With DFT (r2SCAN), we obtain for LaTiPO [P4/nmm] a ΔEf of -2.3 eV per atom.
Calculations on orthorhombic Ba₅Bi₂Sb [Pbam] with r²SCAN+rVV10 yield a ΔEf of -1.2 eV per atom.
With r²SCAN+rVV10, we obtain for orthorhombic BaAsS₃ [Pna2₁] a ΔEf of -1.1 eV per atom.
Calculations on tetragonal Ce₄SnSe₃ [I4/mmm] with r²SCAN+rVV10 yield a ΔEf of -1.8 eV per atom.
With r²SCAN+rVV10, we obtain for orthorhombic VTc₂O₉ [Cmc2₁] a ΔEf of -1.7 eV per atom.
With DFT (r2SCAN), we obtain for tetragonal Sr₂AuIn₈ [P4/mmm] a ΔEf of -0.4 eV per atom.
Calculations on RbMgMoF6 [Imma] with r²SCAN+U yield a ΔEf of -3.2 eV per atom.
With DFT (r2SCAN), we obtain for monoclinic LaZrFe₂Ge₂C [Cm] a ΔEf of -0.4 eV per atom.
Calculations on Ni3Al15Ge4 [Im-3m] with DFT (r2SCAN) yield a ΔEf of -0.2 eV per atom.
With DFT (r2SCAN), we obtain for NaAgV2O4F4 [P2/c] a ΔEf of -2.6 eV per atom.
With DFT (r2SCAN), we obtain for tetragonal Zr₄ZnP [P4/mcc] a ΔEf of -0.7 eV per atom.
Calculations on orthorhombic Pt₂CuGa [Cmmm] with DFT (r2SCAN) yield a ΔEf of -0.5 eV per atom.
With r²SCAN+rVV10, we obtain for triclinic C₂₀H₃₂Cl₂CuN₄O₁₂ [P-1] a ΔEf of -0.4 eV per atom.
Calculations on monoclinic SrGa₂Cl₈ [P2/c] with r²SCAN+rVV10 yield a ΔEf of -1.8 eV per atom.
Calculations on cubic Ca₂ZnSn [Fm-3m] with DFT (r2SCAN) yield a ΔEf of -0.6 eV per atom.
With r²SCAN+rVV10, we obtain for C16H8F4N2S2 [P21/c] a ΔEf of -0.2 eV per atom.